Calculated properties

YZr2Rh (space group Immm)
functional: r2SCAN
g(EF): 0.72 per eV per atom

PdAgZn2 (space group #10)
functional: r2SCAN
g(EF): 0.29 per eV per atom

Y2Cu5Al5 (space group #47)
functional: r2SCAN
g(EF): 0.27 per eV per atom

Au4Ga2Sn5 (space group #12)
functional: r2SCAN
g(EF): 0.40 per eV per atom

BaIn2GaGe (space group #44)
functional: r2SCAN
g(EF): 0.22 per eV per atom

MnGa (space group #141)
functional: r2SCAN
g(EF): 0.30 per eV per atom

MgHfP2 (space group #166)
functional: r2SCAN
g(EF): 0.13 per eV per atom

La4Pd12Sn (space group #229)
functional: r2SCAN
g(EF): 0.30 per eV per atom

La2NiIrGe4 (space group #38)
functional: r2SCAN
g(EF): 0.47 per eV per atom

La2Mg3Zn3Ge3 (space group #189)
functional: r2SCAN
g(EF): 0.081 per eV per atom

La2Ir3AgAs4 (space group P-4m2)
functional: r2SCAN
g(EF): 0.46 per eV per atom

Ti2FeRh2CuAl2 (space group #115)
functional: r2SCAN
g(EF): 0.47 per eV per atom

ScHfIn2 (space group #123)
functional: r2SCAN
g(EF): 0.52 per eV per atom

Ru2GeSi (space group #123)
functional: r2SCAN
g(EF): 0.15 per eV per atom

Ti13In3 (space group #38)
functional: r2SCAN
g(EF): 0.75 per eV per atom

Pt2AuZn5 (space group #139)
functional: r2SCAN
g(EF): 0.29 per eV per atom

Hf2ZnGa (space group Amm2)
functional: r2SCAN
g(EF): 0.61 per eV per atom

CoPd5Cu2 (space group #139)
functional: r2SCAN
g(EF): 0.57 per eV per atom

Cs3Co2Cl8 (space group #166)
functional: r2SCAN+U+rVV10
g(EF): 0.64 per eV per atom

Sc4Ni3Ru (space group #123)
functional: r2SCAN
g(EF): 0.60 per eV per atom

V6Cr5Mn (space group #71)
functional: r2SCAN
g(EF): 0.83 per eV per atom

Sc3HfRu4 (space group #166)
functional: r2SCAN
g(EF): 0.62 per eV per atom

V5Sb (space group #65)
functional: r2SCAN
g(EF): 0.73 per eV per atom

Y2ScIn3 (space group #123)
functional: r2SCAN
g(EF): 0.53 per eV per atom